Simulation summary

| formula | symmetry | case | method | remark | result |
|---|---|---|---|---|---|
| MgZn2S2Se | P3m1, trigonal | selenium-site arsenic, ε_biaxial = +1.5%, strain plane (0001) in the ordered-cell basis, doping level 1/4 | hybrid DFT (HSE06) | doubtful | net spin moment of the cell 0.000 μB; largest spin moment on one atom 0.000 μB |
| VPBr | P63mc | sheet, 3 layers | DFT (LDA) | - | density of states within about 0.2 eV of the Fermi level 0.972 states/eV per atom; spin polarisation near the Fermi level -11.65 %; largest spin moment on one atom 0.291 μB |
| hexagonal GaTe | P63/mmc | sheet, 3 layers | DFT (LDA) | - | cleavage energy 0.15 J/m2 |
| SrMg2N2 | P-3m1 | (11-20) surface, 7.3 Å film | rSCAN | - | calculated band gap 0.96 eV |
| cubic BaSnO3 | Pm-3m | La substituting for Ba, 1 in 8 | AM05 | doubtful | substitution energy -1.07 eV |
| SrSbSe2F | P4/nmm, tetragonal | free-standing 2D crystal, 1 layer thick | PBEsol+D3(BJ) | - | electron affinity 4.97 eV |
| HfOs2 | P63/mmc | Zr substituting for Hf, 1 in 12 | DFT (PBE) | - | lattice constant a 5.210 Å; lattice constant c 8.572 Å; mean distance from the doped site to its 16 nearest neighbours 3.096 Å; change in volume per atom 0.084 % |
| Ta5NbN6 (tantalum niobium nitride) | P-62m, hexagonal | (10-10) surface, slab thickness = 13.5 Å | PET-MAD-S 1.6 (machine-learned potential) | - | surface energy 3.20 J/m2 |